Task: estimate the vdW-DF-cx result for ordered Cd0.625Hg0.375Te (Pm, no. 6) (Pm chemical order, 33% hetero-pairs) (remark: doubtful: it includes the strain energy of another functional's geometry).
Answer: formation enthalpy -0.23 eV atom⁻¹

Task: estimate the SevenNet-l3i5 (machine-learned potential) result for Ba3LaSi8 (Cmmm, no. 65).
Answer: formation enthalpy -0.40 eV atom⁻¹

Q: What does GW (G₀W₀@PBE) give for CsNaTe (P4/nmm, no. 129)?
A: The computed minimum direct band gap is 3.237 eV.

Q: What does SevenNet-0 (machine-learned potential) give for Ir2NiCuAl8 (C222, no. 21)?
A: The lowest zone-center optical phonon frequency (negative if imaginary) is 36.95 cm⁻¹.